Calculated properties

formula; symmetry; system; theory; density of states within about 0.4 eV of the Fermi level [states/eV per atom]
VIr3; #221; Mo at the vanadium position, 1-in-8 replacement; DFT-PBEsol; 0.689